DFT results

We ran r²SCAN on AlCrMgS4 (space group Imma) and found that its average volume of magnesium atoms by Bader partitioning is 5.3 Å³, its average volume of aluminum atoms by Bader partitioning is 5.5 Å³, its average volume of chromium atoms by Bader partitioning is 9.9 Å³ and its average volume of sulfur atoms by Bader partitioning is 27.3 Å³.

When Au2SbAs (space group R-3m) is calculated with r²SCAN, the average volume of gold atoms by Bader partitioning is 22.3 Å³, the average volume of antimony atoms by Bader partitioning is 21.8 Å³ and the average volume of arsenic atoms by Bader partitioning is 18.6 Å³.

We ran r2SCAN+rVV10 on C15H9BrN6O8 (space group P-1) and found that its average volume of carbon atoms by Bader partitioning is 9.7 Å³, its average volume of hydrogen atoms by Bader partitioning is 4.9 Å³, its average volume of oxygen atoms by Bader partitioning is 15.8 Å³, its average volume of nitrogen atoms by Bader partitioning is 8.1 Å³ and its average volume of bromine atoms by Bader partitioning is 40.8 Å³.

We ran r2SCAN+rVV10 on CrKP2S6Se (space group C2) and found that its average volume of potassium atoms by Bader partitioning is 22.3 Å³, its average volume of chromium atoms by Bader partitioning is 9.9 Å³, its average volume of phosphorus atoms by Bader partitioning is 11.0 Å³, its average volume of selenium atoms by Bader partitioning is 29.6 Å³ and its average volume of sulfur atoms by Bader partitioning is 29.1 Å³.

We ran r²SCAN on zircon (ZrSiO4) and found that its average volume of zirconium atoms by Bader partitioning is 9.6 Å³, its average volume of silicon atoms by Bader partitioning is 2.8 Å³ and its average volume of oxygen atoms by Bader partitioning is 13.3 Å³.

We ran r²SCAN on Sc6CBi2 (space group Fm-3m) and found that its average volume of scandium atoms by Bader partitioning is 15.0 Å³, its average volume of carbon atoms by Bader partitioning is 18.2 Å³ and its average volume of bismuth atoms by Bader partitioning is 41.5 Å³.

We ran r²SCAN on Cu5La2Pd5 (space group Pmmm) and found that its average volume of lanthanum atoms by Bader partitioning is 21.2 Å³, its average volume of palladium atoms by Bader partitioning is 18.8 Å³ and its average volume of copper atoms by Bader partitioning is 13.2 Å³.

When Ir3PtSi4Y2 (space group P-4m2) is calculated with r²SCAN, the average volume of yttrium atoms by Bader partitioning is 14.3 Å³, the average volume of iridium atoms by Bader partitioning is 24.4 Å³, the average volume of platinum atoms by Bader partitioning is 21.5 Å³ and the average volume of silicon atoms by Bader partitioning is 10.8 Å³.

When N6Na3PaU2 (space group C2/m) is calculated with r²SCAN, the average volume of sodium atoms by Bader partitioning is 9.2 Å³, the average volume of protactinium atoms by Bader partitioning is 17.4 Å³, the average volume of uranium atoms by Bader partitioning is 17.1 Å³ and the average volume of nitrogen atoms by Bader partitioning is 17.3 Å³.

We ran r2SCAN+U on CrBO3 (chromium borate) (space group R-3c) and found that its average volume of chromium atoms by Bader partitioning is 7.7 Å³, its average volume of boron atoms by Bader partitioning is 1.4 Å³ and its average volume of oxygen atoms by Bader partitioning is 11.4 Å³.

We ran r2SCAN+rVV10 on BiSbSr2Zn (space group Cmc21) and found that its average volume of strontium atoms by Bader partitioning is 21.6 Å³, its average volume of zinc atoms by Bader partitioning is 20.2 Å³, its average volume of bismuth atoms by Bader partitioning is 48.2 Å³ and its average volume of antimony atoms by Bader partitioning is 51.6 Å³.

We ran r²SCAN on B2CNi2U (space group I4/mmm) and found that its average volume of uranium atoms by Bader partitioning is 17.6 Å³, its average volume of nickel atoms by Bader partitioning is 11.3 Å³, its average volume of boron atoms by Bader partitioning is 6.4 Å³ and its average volume of carbon atoms by Bader partitioning is 11.7 Å³.

When Ag3Al4AuSr2 (space group P-4m2) is calculated with r²SCAN, the average volume of strontium atoms by Bader partitioning is 19.3 Å³, the average volume of silver atoms by Bader partitioning is 30.0 Å³, the average volume of gold atoms by Bader partitioning is 31.7 Å³ and the average volume of aluminum atoms by Bader partitioning is 14.5 Å³.

When MgTaNbO6 (space group P21212) is calculated with r²SCAN, the average volume of magnesium atoms by Bader partitioning is 4.7 Å³, the average volume of tantalum atoms by Bader partitioning is 9.2 Å³, the average volume of niobium atoms by Bader partitioning is 9.2 Å³ and the average volume of oxygen atoms by Bader partitioning is 13.2 Å³.

We ran r²SCAN on CoGa5Hf (space group P4/mmm) and found that its average volume of hafnium atoms by Bader partitioning is 14.4 Å³, its average volume of cobalt atoms by Bader partitioning is 13.3 Å³ and its average volume of gallium atoms by Bader partitioning is 16.4 Å³.

When Bi2TiZr6 (space group P-62m) is calculated with r²SCAN, the average volume of zirconium atoms by Bader partitioning is 19.9 Å³, the average volume of titanium atoms by Bader partitioning is 22.0 Å³ and the average volume of bismuth atoms by Bader partitioning is 33.6 Å³.

When Cu3Ge4RhY2 (space group P-4m2) is calculated with r²SCAN, the average volume of yttrium atoms by Bader partitioning is 15.7 Å³, the average volume of rhodium atoms by Bader partitioning is 19.7 Å³, the average volume of copper atoms by Bader partitioning is 14.7 Å³ and the average volume of germanium atoms by Bader partitioning is 18.6 Å³.

We ran r²SCAN on Mn4Rh2As3 (space group Amm2) and found that its average volume of manganese atoms by Bader partitioning is 11.8 Å³, its average volume of rhodium atoms by Bader partitioning is 17.1 Å³ and its average volume of arsenic atoms by Bader partitioning is 18.5 Å³.

When vacancy-ordered double perovskite potassium hexachloropalladate(IV) (space group Fm-3m) is calculated with r²SCAN, the average volume of potassium atoms by Bader partitioning is 21.6 Å³, the average volume of palladium atoms by Bader partitioning is 12.5 Å³ and the average volume of chlorine atoms by Bader partitioning is 29.4 Å³.

When BaGa4Pt2Sr (space group Amm2) is calculated with r²SCAN, the average volume of barium atoms by Bader partitioning is 26.9 Å³, the average volume of strontium atoms by Bader partitioning is 20.5 Å³, the average volume of platinum atoms by Bader partitioning is 26.2 Å³ and the average volume of gallium atoms by Bader partitioning is 20.7 Å³.

We ran r²SCAN on AlNiSn (space group F-43m) and found that its average volume of nickel atoms by Bader partitioning is 19.7 Å³, its average volume of aluminum atoms by Bader partitioning is 9.0 Å³ and its average volume of tin atoms by Bader partitioning is 22.5 Å³.

When Mg14NiZn (space group Amm2) is calculated with r²SCAN, the average volume of magnesium atoms by Bader partitioning is 13.3 Å³, the average volume of nickel atoms by Bader partitioning is 48.0 Å³ and the average volume of zinc atoms by Bader partitioning is 42.2 Å³.

We ran r²SCAN on Ca2YZn (space group P4mm) and found that its average volume of calcium atoms by Bader partitioning is 22.7 Å³, its average volume of yttrium atoms by Bader partitioning is 38.2 Å³ and its average volume of zinc atoms by Bader partitioning is 43.2 Å³.

We ran r²SCAN on C3Mo2Nb2 (space group C2/m) and found that its average volume of niobium atoms by Bader partitioning is 12.2 Å³, its average volume of molybdenum atoms by Bader partitioning is 14.5 Å³ and its average volume of carbon atoms by Bader partitioning is 10.5 Å³.